Computed values

* a-SiO₂ at a surface coverage of 4.1 OH/nm², reaction O-H* + O-Al(NMe2)2* → (O)2Al(NMe2)* + HNMe2 (later ligand exchange; following O-H* + Al(NMe2)3 → O-Al(NMe2)2* + HNMe2; the grafted Al is bonded to one O and one OH of the surface), 1.45 nm² cell: rev-vdW-DF2//r2SCAN+rVV10 (remark: r2SCAN+rVV10 missed its lab check on barriers; may be largely strain; one patch of a glass that a learned potential made) barrier height relative to the starting point of the path 0.17 eV, backward activation energy from the adsorbed product complex 0.61 eV
* N-adatom 2×2 surface of GaN(0001), covered with H, reaction AlCl3(g) + H* → AlCl2* + HCl(g) (exchange with a surface group; the molecule's Cl atom bonds to the surface group's H atom, and the rest of the molecule stays on the surface) at a surface N adatom, 1.05 nm² cell: RPBE//r2SCAN+rVV10 (remark: not checked against measurements; a lower path may exist; no saddle was found) surface reaction barrier from the adsorbed reactant, E_act 2.70 eV
* Si(100)-(2×1):I with one I on each dimer atom, etch step F(g) → F (on its neighbour Si), with none of the surface's bonds parted (the first reaction of F• near the Si-Si dimer bond of (*Si)2(*SiI)SiI), 1.18 nm² cell: RPBE//r2SCAN+rVV10 (remark: r2SCAN+rVV10 missed its lab check on barriers; a barrierless path may exist; a higher saddle may lie on the way; another bond may react more easily; includes the strain of a crowded layer; its electronic state is in doubt; semilocal DFT tends to lower or remove radicals' barriers; the etchant has already bound at the start; the path was followed in a higher electronic state; the saddle may be that of another motion) barrier height measured from the initial state of the reaction path 0.24 eV
* amorphous Si3N4 with 4.3 F and 4.3 NH per nm², etch step (*N)2SiF2 + Cl(g) → (*N)SiClF2 + *N• (Cl• breaking the Si-N back bond, from the Si side; once the site has reacted with 1 HF), at a site where one Si atom starts bonded to F at 1.58, F at 1.58, N at 1.73, N at 1.74 Å, 1.16 nm² cell: HSE06-D3(BJ)//r2SCAN+rVV10 (remark: this method missed its lab check on barriers; a barrierless path may exist; a higher saddle may lie on the way; a lower path may exist; any barrier to the etchant's arrival is left out; its edge-sharing tetrahedra may be unusually reactive; one patch of a glass that a learned potential made; one site of one small amorphous model; semilocal DFT tends to lower or remove radicals' barriers; the saddle covers only a later part of the step; the surface is metastable, as it has a lower form) forward activation barrier starting from the adsorbed reactant 0.97 eV
* Si₀.₅Ge₀.₅(100)(2×1) with two H per dimer (one on each atom), etch step (*Ge)(*Si)(*SiH)Ge(OH) + H2O(g) + H2O(g) → (*Ge)(*SiH)Ge(OH)2 + *SiH + H2O(g) (H2O breaking the Ge-Si back bond, with a second H2O as the proton's relay), at the Ge that starts bonded to O at 1.81, Si at 2.40, Si at 2.48 and Ge at 2.45 Å, whose 2.40 Å bond breaks, 1.22 nm² cell: r2SCAN+rVV10 (remark: this method missed its lab check on barriers; one random arrangement of the alloy) E(TS) − E(adsorbed reactants) 2.03 eV, TS energy relative to isolated reactants 1.00 eV, backward barrier from the surface-bound products 1.25 eV
* hydroxylated ZnO(10-10) (wurtzite) with 3.0 terminal OH, 3.0 bridging OH and 3.0 H₂O per square nanometre, reaction O-H* + SiH2(NEt2)2 → O-SiH2(NEt2)* + HNEt2 (first ligand exchange), 1.34 nm² cell: rev-vdW-DF2//r2SCAN+rVV10 (remark: r2SCAN+rVV10 missed its lab check on barriers; a higher saddle may lie on the way; a lower path may exist; crowded by its periodic images) forward activation energy, maximum minimum-to-transition-state rise 0.33 eV, E_TS relative to separated reactants -0.37 eV
* bare surface of noncrystalline Al₂O₃, etch step CH2F2(g) → CH2F (on 1 Al and 1 O) + F (on 1 Al) (CH2F2 breaking its C-F bond), 1.11 nm² cell: RPBE//r2SCAN+rVV10 (remark: not checked against measurements; one patch of a glass that a learned potential made) E(TS) − E(adsorbed reactants) 0.86 eV, TS energy relative to isolated reactants 0.63 eV, reverse activation energy 2.60 eV
* hydroxylated In₂O₃ (bixbyite) (111), 3.4 bridging OH/nm^2, reaction O-InCl2* + H2O → O-InCl(OH)* + HCl (co-reactant's ligand exchange; following O-H* + InCl3 → O-InCl2* + HCl; the grafted In is bonded to one O and one OH of the surface), 1.78 nm² cell: rev-vdW-DF2//r2SCAN+rVV10 (remark: r2SCAN+rVV10 missed its lab check on barriers; a higher saddle may lie on the way; the saddle may be that of another motion) surface reaction barrier from the adsorbed reactant, E_act 1.52 eV, E_TS relative to separated reactants 0.54 eV, activation energy of the reverse reaction starting from an intermediate 0.13 eV, overall barrier height, largest energy difference between any state and a later, higher one, counting desorption 1.79 eV
* 2×1-reconstructed Ge(001), otherwise H-terminated, reaction BCl2* + H* → BCl* + HCl(g) (elimination from an adsorbed fragment; the group's Cl leaves with the other site's H, and its B atom bonds to that site) at neighbouring atoms of two dimers in one row (Ge-BCl2 and Ge-H), 2.56 nm² cell: r2SCAN+rVV10 (remark: not checked against measurements; a higher saddle may lie on the way) forward activation energy 2.62 eV, backward barrier from the adsorbed products 0.59 eV
* monoclinic-phase ZrO₂(-111) with no adsorbates, reaction WF5* → WF4* + F* (further dissociation; following WF6 → WF5* + F*; the grafted W is bonded to two O of the surface), 1.33 nm² cell: ωB97M-V//r2SCAN+rVV10 (remark: not checked against measurements) forward activation energy 0.40 eV, reverse activation energy 0.51 eV
* LiF(100) facet, ligand transfer F* + AlH(CH3)2 → H* + AlF(CH3)2, which hands H to a top Li atom (originally bonded to 5 F), 1.18 nm² cell: rev-vdW-DF2//r2SCAN+rVV10 (remark: r2SCAN+rVV10 missed its lab check on barriers; no saddle was found; the ligand ends on another atom) forward activation barrier starting from the adsorbed reactant 1.77 eV
* clean GaAs(001)-β2(2×4), reaction CCl4(g) → CCl3* + Cl* (dissociative adsorption; CCl3 goes to the As atom and Cl to the Ga atom) at a threefold atom at the trench's edge and the dimer atom that it bears (bare Ga and bare As), 2.55 nm² cell: rev-vdW-DF2//r2SCAN+rVV10 (remark: r2SCAN+rVV10 missed its lab check on barriers; a carrier lies partly on the slab's underside; a spin crossing wasn't calculated; a structure isn't fully relaxed; its electronic state is in doubt; the path was followed in a higher electronic state) forward activation energy, maximum minimum-to-transition-state rise 0.37 eV, E_TS relative to separated reactants -0.09 eV, back-reaction barrier (largest minimum-to-saddle climb) 1.89 eV, overall energy barrier (largest rise from any state to a later one) 0.37 eV
* bare GaSb(110), etch step (*Sb)2(*SbBr)GaBr → the surface without it + GaBr(g) (GaBr leaving; once the site has reacted with 1 Br2), 1.58 nm² cell: r2SCAN+rVV10 (remark: not checked against measurements; it's only for a move to another site; the saddle may be that of another motion) barrier height 1.77 eV, backward barrier from the adsorbed product state 0.82 eV, maximum energy climb along the path through desorption, from any state to a later one 2.07 eV
* hydroxylated m-HfO₂(-111) (2.3 terminal OH nm⁻², 2.3 bridging OH nm⁻²), reaction O-H* + InCp → O-In* + CpH (first ligand exchange), 1.31 nm² cell: rev-vdW-DF2//r2SCAN+rVV10 (remark: r2SCAN+rVV10 missed its lab check on barriers; other bonds change too) E(TS) − E(adsorbed reactants) 0.70 eV, TS energy relative to isolated reactants -0.01 eV, backward activation energy from the adsorbed product complex 0.49 eV, largest energy rise from any state to any later state along the reaction coordinate, including product desorption 0.71 eV
* otherwise clean InSb(110) surface, reaction AsH3(g) + CH3* → AsH2* + CH4(g) (exchange with a surface group; the molecule's H atom bonds to the surface group's C atom, and the rest of the molecule stays on the surface) at a surface In atom, a neighbouring Sb bears H, 1.80 nm² cell: ωB97M-V//r2SCAN+rVV10 (remark: not checked against measurements) surface reaction barrier from the adsorbed reactant, E_act 1.25 eV, E_TS relative to separated reactants 0.62 eV, backward barrier from the adsorbed products 1.73 eV
* GaF3(01-12) at its sixfold site, ligand transfer F* + SiHCl(CH3)2 → Cl* + SiHF(CH3)2, which hands Cl to a top Ga atom (originally bonded to 6 F), 2.01 nm² cell: rev-vdW-DF2//r2SCAN+rVV10 (remark: r2SCAN+rVV10 missed its lab check on barriers; a lower path may exist) forward activation barrier starting from the adsorbed reactant 0.87 eV, transition state energy with respect to the separated reactants -0.16 eV, backward barrier from the adsorbed product state 1.52 eV
* clean Ge(001)-(2×1) surface, reaction AsH3(g) → AsH2* + H* (dissociative adsorption; AsH2 goes to the B atom and H to the Ge atom) at the two atoms of one dimer (bare Ge and bare B), 2.56 nm² cell: RPBE//r2SCAN+rVV10 (remark: r2SCAN+rVV10 missed its lab check on barriers) surface reaction barrier from the adsorbed reactant, E_act 0.60 eV, E_TS relative to separated reactants 0.31 eV, reverse activation energy 1.21 eV